Simulation summary

* 180° DW on (10-10) in wurtzite-type AlN, the zigzag inversion boundary IDB*, at -1% biaxial strain across the polar axis: r2SCAN+rVV10 (remark: not checked against measurements) domain wall energy density 269.1 mJ/m², activation energy per unit area for moving the entire domain wall one step 595.9 mJ/m², critical field for barrierless motion of the entire domain wall at 0 K 30 MV/cm, polarisation difference between the two domains separated by the wall 279.4 μC cm⁻²
* the 180° domain wall on (10-10) in wurtzite Ga0.667Y0.333N, the zigzag inversion boundary IDB*, one random arrangement of 216 sites: r2SCAN on r2SCAN+rVV10 geometries (remark: not checked against measurements) domain wall energy density 161 mJ/m², mean Eb for domain wall motion by one step, wall kept flat 315 mJ/m²
* 180° DW on (10-10) in wurtzite-type Al0.667Sc0.167Y0.167N, the zigzag inversion boundary IDB*, one random arrangement of 216 sites: r2SCAN+rVV10 (remark: not checked against measurements) domain wall energy density 158 mJ/m², mean Eb for domain wall motion by one step, wall kept flat 375 mJ/m²
* 180° (110) domain wall of tetragonal PbTiO3, at -1% biaxial strain across the polar axis: DFT (r2SCAN) (remark: not checked against measurements) domain wall energy density 278.5 mJ/m², activation energy per unit area for moving the entire domain wall one step 463.6 mJ/m², polarisation difference between the two domains separated by the wall 244.9 μC cm⁻²
* 180° domain wall on (010) in polar orthorhombic (Pca21) ZrO2, with the tetragonal pattern reversed and the polar layers shifted by half a cell: r2SCAN+rVV10 (remark: not checked against measurements) domain wall energy density 239.1 mJ/m², domain-wall migration barrier for a one-step shift of the whole wall, with O staying in its cation tetrahedron 437.0 mJ/m², zero-barrier field for whole-wall motion (T = 0 K, oxygen remaining in its tetrahedral cation cage) 21 MV/cm, polarization change across the domain wall, O staying in its cation tetrahedron 107.4 μC cm⁻², dilatation normal to the domain wall 4 pm
* 180° domain wall on (010) in polar orthorhombic (Pca21) Zr0.821Ce0.179O2, with the tetragonal pattern reversed and the polar layers in register, which is locally Pbca, one random arrangement of 168 sites: HSE06 on r2SCAN+rVV10 geometries (remark: not checked against measurements) domain wall energy density 13 mJ/m², mean barrier for the wall to move one step, held flat (with oxygen crossing the cation plane) 302 mJ/m²
* 180° domain wall on (100) in polar orthorhombic (Pca21) Hf0.5Zr0.5O2, with the tetragonal pattern kept and the polar layers in register, cations ordered in planes that alternate along c, at -2% biaxial strain across the polar axis: HSE06 on r2SCAN+rVV10 geometries (remark: not checked against measurements; the cell's two walls differ) domain wall energy density 242.2 mJ/m², domain-wall migration barrier for a one-step shift of the whole wall, with O staying in its cation tetrahedron 78.1 mJ/m²
* 180° DW on (21-30) in wurtzite-type ZnSe, an IDB* with a kink every 2½ cells, whose step moves those kinks, at -3% biaxial strain across the polar axis: DFT-PBEsol (remark: not checked against measurements) domain wall energy density 195.2 mJ/m², activation energy per unit area for moving the entire domain wall one step 102.0 mJ/m², polarisation difference between the two domains separated by the wall 125.8 μC cm⁻²
* 180° DW on (10-10) in wurtzite-type Al0.917B0.083N, the zigzag inversion boundary IDB*, one random arrangement of 216 sites: PBEsol on r2SCAN+rVV10 geometries (remark: not checked against measurements) domain wall energy density 241 mJ/m², mean Eb for domain wall motion by one step, wall kept flat 471 mJ/m²
* (10-10) 180° domain wall in R3c LiNbO3, the X wall, at -1% biaxial strain across the polar axis: HSE06 on r2SCAN+rVV10 geometries (remark: not checked against measurements; the cell's two walls differ) domain wall energy density 204 mJ/m², activation energy per unit area for moving the entire domain wall one step 20.2 mJ/m²
* 180° DW on (21-30) in wurtzite-type MgSe, an IDB* with a kink every 2½ cells, whose step moves those kinks: HSE06 on r2SCAN+rVV10 geometries (remark: not checked against measurements) domain wall energy density 79.7 mJ/m², activation energy per unit area for moving the entire domain wall one step 61.1 mJ/m²
* 180° domain wall on (100) in polar orthorhombic (Pca21) Hf0.75Zr0.25O2, with the tetragonal pattern reversed and the polar layers in register, cations ordered with one Zr in each 12-atom cell: DFT-PBEsol (remark: not checked against measurements) domain wall energy density 248.5 mJ/m², coherent wall-motion barrier per step with O passing through the cation plane 46.8 mJ/m², ΔP across the domain wall (oxygen crossing the cation plane) 134.7 μC cm⁻²
* 180° DW on (10-10) in wurtzite-type Zn0.500Mg0.500O, the zigzag inversion boundary IDB*, one random arrangement of 216 sites: PBEsol on r2SCAN+rVV10 geometries (remark: not checked against measurements) domain wall energy density 148 mJ/m², mean Eb for domain wall motion by one step, wall kept flat 195 mJ/m²
* 180° (110) domain wall of tetragonal BaTiO3, at -1% biaxial strain across the polar axis: DFT-PBEsol (remark: not checked against measurements) domain wall energy density 17.5 mJ/m², activation energy per unit area for moving the entire domain wall one step 33.6 mJ/m², polarisation difference between the two domains separated by the wall 80.4 μC cm⁻²
* 180° DW on (11-20) in wurtzite-type ZnO, the armchair inversion boundary, at -1% biaxial strain across the polar axis: r2SCAN+rVV10 (remark: not checked against measurements) domain wall energy density 228.4 mJ/m², activation energy per unit area for moving the entire domain wall one step 154.3 mJ/m², critical field for barrierless motion of the entire domain wall at 0 K 19 MV/cm, polarisation difference between the two domains separated by the wall 179.4 μC cm⁻²
* 180° domain wall on (010) in polar orthorhombic (Pca21) HfO2, with the tetragonal pattern kept and the polar layers shifted by half a cell, strained across the polar axis by -3% along a and 0% along b: r2SCAN+rVV10 (remark: not checked against measurements) domain wall energy density 393.5 mJ/m², domain-wall migration barrier for a one-step shift of the whole wall, with O staying in its cation tetrahedron 103.5 mJ/m², zero-barrier field for whole-wall motion (T = 0 K, oxygen remaining in its tetrahedral cation cage) 5.8 MV/cm, polarization change across the domain wall, O staying in its cation tetrahedron 116.4 μC cm⁻², dilatation normal to the domain wall 6 pm
* the 180° domain wall on (31-40) in wurtzite BeO, an IDB* with a kink every 3½ cells, whose step moves those kinks, at -4% biaxial strain across the polar axis: LDA on r2SCAN+rVV10 geometries (remark: not checked against measurements) domain wall energy density 332.6 mJ/m², activation energy per unit area for moving the entire domain wall one step 199.7 mJ/m²
* 180° DW on (11-20) in wurtzite-type Al0.083Ga0.917N, the armchair inversion boundary, one random arrangement of 240 sites: LDA on r2SCAN+rVV10 geometries (remark: not checked against measurements) domain wall energy density 384 mJ/m², mean Eb for domain wall motion by one step, wall kept flat 323 mJ/m²
* 180° domain wall on (010) in polar orthorhombic (Pca21) Zr0.821Ti0.179O2, with the tetragonal pattern reversed and the polar layers in register, which is locally Pbca, one random arrangement of 168 sites: LDA on r2SCAN+rVV10 geometries (remark: not checked against measurements) domain wall energy density -3 mJ/m², mean barrier for the wall to move one step, held flat (with oxygen crossing the cation plane) 183 mJ/m²
* 180° DW on (10-10) in wurtzite-type Al0.926Sc0.037Y0.037N, the zigzag inversion boundary IDB*, one random arrangement of 216 sites: r2SCAN+rVV10 (remark: not checked against measurements) domain wall energy density 220 mJ/m², mean Eb for domain wall motion by one step, wall kept flat 523 mJ/m²
* 180° DW on (31-40) in wurtzite-type GaN, an IDB* with a kink every 3½ cells, whose step moves those kinks, at +3% biaxial strain across the polar axis: LDA on r2SCAN+rVV10 geometries (remark: not checked against measurements) domain wall energy density 320.3 mJ/m², activation energy per unit area for moving the entire domain wall one step 124.8 mJ/m²
* 180° DW on (21-30) in wurtzite-type Al0.833Ga0.167N, an IDB* with a kink every 2½ cells, whose step moves those kinks, one random arrangement of 216 sites: r2SCAN+rVV10 (remark: not checked against measurements) domain wall energy density 315 mJ/m²
* the 180° domain wall on (10-10) in wurtzite Al0.917La0.083N, the zigzag inversion boundary IDB*, one random arrangement of 216 sites: LDA on r2SCAN+rVV10 geometries (remark: not checked against measurements) domain wall energy density 170 mJ/m², mean Eb for domain wall motion by one step, wall kept flat 537 mJ/m²
* 180° DW on (10-10) in wurtzite-type Al0.750In0.250N, the zigzag inversion boundary IDB*, one random arrangement of 216 sites: HSE06 on r2SCAN+rVV10 geometries (remark: not checked against measurements) domain wall energy density 227 mJ/m², mean Eb for domain wall motion by one step, wall kept flat 553 mJ/m²
* the 180° domain wall on (21-30) in wurtzite GaP, an IDB* with a kink every 2½ cells, whose step moves those kinks: DFT (r2SCAN) (remark: not checked against measurements) domain wall energy density 286.5 mJ/m², activation energy per unit area for moving the entire domain wall one step 196.0 mJ/m², polarisation difference between the two domains separated by the wall 188.0 μC cm⁻²
* 180° DW on (21-30) in wurtzite-type Al0.546Sc0.454N, an IDB* with a kink every 2½ cells, whose step moves those kinks, one random arrangement of 216 sites: r2SCAN on r2SCAN+rVV10 geometries (remark: not checked against measurements) domain wall energy density 196 mJ/m²
* 180° DW on (21-30) in wurtzite-type Al0.583Sc0.417N, an IDB* with a kink every 2½ cells, whose step moves those kinks, one random arrangement of 216 sites: LDA on r2SCAN+rVV10 geometries (remark: not checked against measurements) domain wall energy density 187 mJ/m²
* 180° DW on (10-10) in wurtzite-type InN, the zigzag inversion boundary IDB*, at -4% biaxial strain across the polar axis: HSE06 on r2SCAN+rVV10 geometries (remark: not checked against measurements) domain wall energy density 243.9 mJ/m², activation energy per unit area for moving the entire domain wall one step 573.8 mJ/m²
* 180° DW on (10-10) in wurtzite-type Ga0.565Sc0.435N, the zigzag inversion boundary IDB*, one random arrangement of 216 sites: LDA on r2SCAN+rVV10 geometries (remark: not checked against measurements) domain wall energy density 203 mJ/m², mean Eb for domain wall motion by one step, wall kept flat 238 mJ/m²
* 180° domain wall on (010) in polar orthorhombic (Pca21) Hf0.821Ce0.179O2, with the tetragonal pattern reversed and the polar layers in register, which is locally Pbca, one random arrangement of 168 sites: PBEsol on r2SCAN+rVV10 geometries (remark: not checked against measurements) domain wall energy density -25 mJ/m², mean barrier for the wall to move one step, held flat (with oxygen crossing the cation plane) 318 mJ/m²
* 180° DW on (11-20) in wurtzite-type Ga0.683Sc0.317N, the armchair inversion boundary, one random arrangement of 240 sites: PBEsol on r2SCAN+rVV10 geometries (remark: not checked against measurements) domain wall energy density 248 mJ/m², mean Eb for domain wall motion by one step, wall kept flat 169 mJ/m²
* the 180° domain wall on (010) in polar orthorhombic (Pca21) Zr0.75Hf0.25O2, with the tetragonal pattern reversed and the polar layers in register, which is locally Pbca, cations ordered with one Hf in each 12-atom cell: HSE06 on r2SCAN+rVV10 geometries (remark: not checked against measurements) domain wall energy density -5.2 mJ/m², coherent wall-motion barrier per step with O passing through the cation plane 242.8 mJ/m²